First-principles data

1. MoCl5(ads) → MoCl4(ads) + Cl(ads) on Mo(110) at a Cl precoverage of 8.0 nm⁻², 1.12 nm² surface supercell: harmonic transition-state theory on r²SCAN+rVV10//rev-vdW-DF2 (remark: the same calculation in rev-vdW-DF2 missed its lab check on clean surfaces' barriers; the barrier may be too high, as the path starts above the reactants' lowest state; the layer rearranges into a higher form than its reference, and a lower one may exist; the barrier may be too low, as DFT didn't follow the whole path; any barrier to entering the layer is left out) decadic logarithm of the reactive sticking coefficient at 300 °C in the absence of blocking by the layer 0.0